DFT results

Q: What does r2SCAN meta-GGA give for hexagonal La5Sn3 (P6_3/mcm)?
A: The density ρ is 6.284 g/cm^3, the mean NN distance is 3.306 Å, the unit-cell edge length a is 9.519 Å, the unit cell dimension c is 7.076 Å and the mean radius of the first coordination shell around the lanthanum site is 3.486 Å.